Computed values

ReB4 (rhenium tetraboride) (P63/mmc)
functional: optB88-vdW, Reuss's bound, as under hydrostatic pressure
compression modulus: 294 GPa

barite (barium sulfate)
functional: GGA-PBEsol
compression modulus: 58 GPa
experiment: bulk modulus = 55 GPa (barite, 298 K, adiabatic, Voigt-Reuss-Hill average)